Calculated properties

| crystal | space group | system | functional | magnetic moment [μB/atom] |
|---|---|---|---|---|
| Mn3Co | Fm-3m, no. 225 | (110) surface, 4.0 Å slab | r2SCAN+rVV10 | 3.58 |